Within PBE, LaBiAl2O6 [I-42m] (-0.75% isotropic strain within the (001) plane) is found to have a lattice constant a of 5.330 Å, a lattice constant c of 7.734 Å, a density of 7.524 g/cm³, a mean distance to the nearest neighbour of 2.032 Å, a shortest distance from Bi to its first shell of neighbours of 2.474 Å and a longest distance from Bi to its first shell of neighbours of 2.941 Å.
Ba2ZrSnO6 [Fm-3m] was studied in SevenNet-l3i5 (machine-learned potential), where its lowest optical phonon at the zone centre (negative if imaginary) equals 60.30 cm⁻¹.
TmNiGe [Pnma] was studied in PBE, where its energy of formation equals -0.81 eV per atom.
Nb4CN3 [Pm-3m] was studied in PET-OMat-S (machine-learned potential), where its bulk modulus equals 275 GPa.
Al2NP [P-4m2] (cell parameters taken from Ga2NP) was studied in r2SCAN, where its theoretical band gap equals 0.00 eV.
Ti3VC2N2 [R-3m] was studied in PET-OMAD-S (machine-learned potential) (remark: without LO-TO splitting), where its top optical phonon equals 710 cm⁻¹.
Within PBE, In2GaAl3N6 [P31m] is found to have a hole mass (harmonic mean over directions) of 0.476 m_e.
Measurements on FeAl2O4 (Fd-3m) find a = 8.15 Å (hercynite, spinel, 298 K, X-ray diffraction) and a density of 4.258 g/cm³ (hercynite spinel). Within PBE, iron(II) aluminate spinel is found to have a lattice constant a of 8.208 Å, a density of 4.176 g/cm³, a mean distance to the nearest neighbour of 1.944 Å, a shortest distance from Al to its first shell of neighbours of 1.937 Å and a longest distance from Al to its first shell of neighbours of 1.937 Å.